DFT results

PW6B95-D3(BJ)//ωB97X-D3(BJ) run on gas-phase ligand-exchange reaction BCl3 + SiH(CH3)3 → BHCl2 + SiCl(CH3)3 (remark: not checked against measurements) finished: enthalpy barrier at 298 K with respect to the free reactants on the singlet potential energy surface = 55.3 kJ mol⁻¹
r²SCAN+rVV10 run on slab model of the orthorhombic Pca21 ZrO2 (110) surface (free-standing, 6 cation layers), polar axis c, bare (remark: not checked against measurements) finished: mean cation q_Bader (cation layer 1 from the surface, two-face average) = 2.59 e, mean cation q_Bader (cation layer 2 from the surface, two-face average) = 2.67 e, mean cation q_Bader (cation layer 3 from the surface, two-face average) = 2.68 e
scalar-relativistic MP2 run on Tl + Tl system (two neutral atoms in free space), lowest electronic state found, classical scattering by the repulsive part of the potential, by centre-of-mass energy (remark: not checked against measurements) finished: diffusion cross-section Q⁽¹⁾ at E = 100 eV = 6.31 Å², diffusion cross-section Q⁽¹⁾ at E = 300 eV = 4.23 Å²
r²SCAN-D4//ωB97X-D3(BJ) run on the gas-phase dissociative ionization e⁻ + GeH3(OtBu) → GeH2(OtBu) + H⁺ + 2 e⁻ (remark: not checked against measurements) finished: E_th (thermochemical, 0 K) = 16.95 eV
LAK ΔSCF on r²SCAN geometries run on amorphous In-Ga-Zn oxide (In:Ga:Zn = 3:2:1), O atom (neighbours Ga at 1.89 Å (which has 5 O), Ga at 1.92 Å (5 O), In at 2.13 Å (5 O); 2.59 Å from the defect) at an O vacancy holding one H (charge +1; as H on metal; the missing O was bonded to 3 In and 1 Ga; nearest metals Ga at 2.1 Å, In at 2.2 Å, In at 2.3 Å, In at 2.6 Å and Zn at 3.6 Å) (remark: not checked against measurements; a learned potential made the glass; without the cell's charged background, about 0.2 eV higher per unit of positive charge) finished: ΔBE(O 1s) relative to the O mean in the defect-free film = -0.17 eV
rev-vdW-DF2 run on surface reaction H2(ad) → 2 H(ad) on Ru(0001) with coadsorbed acetylacetonate (acac) at 2.5 nm⁻², 1.59 nm² cell, acac: acetylacetonate (remark: this method missed its lab check on clean surfaces' barriers; the clean surface's cell may differ in width) finished: ΔΔE_TS (covered − clean, each vs. gas phase) = 0.02 eV
PBEsol ΔSCF on r²SCAN geometries run on α-Al2O3 (R-3c), As on O's site, charge +1, atom: O with 3 Al at 1.87 to 2.16 Å and 1 As at 1.98 Å, 2.0 Å from the defect (remark: such values missed their lab check) finished: change in oxygen 1s binding energy from its perfect-crystal value = 0.64 eV
transition-state theory on r²SCAN+rVV10 run on clean W(110), MoCl5 adsorbed on a full inhibitor layer of acetic acid (bound by AcOH → C2H3O2* + ½ H2; 7.4 per nm²), less one molecule per cell,, 1.48 nm² cell (remark: not checked against measurements; each molecule is taken to wait as the bound ion; the adsorbed precursor is ionized, so this holds only at about one per cell; with estimated vibrations) finished: Arrhenius activation energy E_a,des for desorption of the intact molecule, T = 400 °C = 1.92 eV, log₁₀ of the Arrhenius prefactor for desorption of the intact molecule, in s⁻¹, at 400 °C = 16.8, common logarithm of k_des in s⁻¹ for the molecularly adsorbed species leaving intact at 250 °C = -1.7, common logarithm of k_des in s⁻¹ for the molecularly adsorbed species leaving intact at 400 °C = 2.5, common logarithm of k_des in s⁻¹ for the molecularly adsorbed species leaving intact at 550 °C = 5.1
r²SCAN with HSE06 band edges run on ferroelectric lithium tantalate, B interstitial defect (remark: a lower state may be missing) finished: ZPL for capture of a valence-band hole (initial charge state -1) = 4.70 eV, reorganization energy for hole capture by the q = -1 defect = 0.72 eV, mean phonon energy of the q → q + 1 hole-capture transition with q = -1 = 87 meV, lower limit of the Huang-Rhys parameter for hole capture at q = -1 = 8.3, classical NMP hole-capture barrier (initial charge state -1) = 5.47 eV, emission FWHM at 300 K for hole capture in charge state -1 = 0.61 eV
r²SCAN+rVV10 run on amorphous HfO2 film surface with an areal OH density of 6.7/nm², reaction O-H* + Ru(tmm)(CO)3 → O-Ru(CO)3(tmm·H)* (Ru(tmm)(CO)3 = tricarbonyl(trimethylenemethane)ruthenium) at a full inhibitor layer of butylphosphonic acid (bound by BuPO3H2 + OH* → PC4H10O3* + H2O; 3.3 per nm²), 1.19 nm² cell (remark: not checked against measurements; one patch of a glass that a learned potential made) finished: reaction energy with the products still adsorbed, referenced to the separated reactants = 0.54 eV
DFT-r2SCAN run on one hydrogen atom at an oxygen vacancy site in a-InGaZnO4 (cooling rate of 270 K/ps), charge 0, with H bonded to In at 1.88 Å, Ga at 2.08 Å, In at 2.32 Å, and 2.72 Å from the nearest O (remark: a learned potential made the glass) finished: QTAIM charge of H = -0.40 e
DFT-HSE06 run on a-In-Ga-Zn-O (In:Ga:Zn = 3:1:1) containing an O_i defect, at a site where it rests at charge 0 as a peroxide ion, with O bonded to In at 2.19 Å, In at 2.25 Å, and O bonded to Zn at 2.05 Å, In at 2.23 Å, Fermi level at the conduction band minimum, against ½O2 (remark: a learned potential made the glass; not checked against measurements, and a related check on crystals missed; a single hole may be bound too weakly; one site in one model) finished: E^f (q = -1) = 0.67 eV
r²SCAN-D4//ωB97X-D3(BJ) run on dissociative ionization of gaseous MgCl(SH) into Mg(SH) + Cl⁺ + 2 e⁻ by electron impact (remark: not checked against measurements) finished: E_th (thermochemical, 0 K) = 17.74 eV
PBEsol on HSE06 geometries run on α-quartz silicon dioxide, vacant O site complexed with a B-for-Si substitution, charge 0, spin 1/2, about C1 symmetry, nucleus: B with 3 O at 1.36 to 1.37 Å, part of the defect, 3.6 Å from the atom with the most spin finished: isotropic ¹¹B hyperfine coupling constant = -0.61 MHz, dipolar hyperfine coupling T of ¹¹B (A∥ = a_iso + 2T) = 0.89 MHz, nuclear quadrupole coupling constant of ¹¹B = 2.99 MHz, net unpaired spin inside the atomic Voronoi polyhedron = 0.024 electrons
ωB97M-V//PBE0-D3(BJ) run on gas-phase reaction Zr(OMe)4(SMe2) → Zr(OMe)4 + Me2S (remark: not checked against measurements) finished: bond-breaking enthalpy at 298 K = 39.6 kJ mol⁻¹, Gibbs free energy of reaction at 298 K and 1 bar = -6 kJ mol⁻¹, Gibbs free energy of reaction at 500 K and 1 bar = -39 kJ mol⁻¹, Gibbs free energy of reaction at 700 K and 1 bar = -70 kJ mol⁻¹
optB88-vdW//rev-vdW-DF2 run on N(CH3)2/Mo(110), 1.12 nm² cell (remark: the surface itself rearranges; a forced packing, past saturation) finished: adlayer formation energy per adsorbate at 7.1 nm⁻², from CH4(g), NH3(g) and H2(g) = 1.97 eV